trigonal ordered Sc<sub>0.25</sub>Ga<sub>0.25</sub>Al<sub>0.5</sub>N in P3m1, #156, under 6 GPa; HSE; calculated band gap 4.09 eV
monoclinic InB<sub>3</sub>SbAs<sub>3</sub> in Pm, #6; HSE (remark: doubtful); calculated band gap 0.25 eV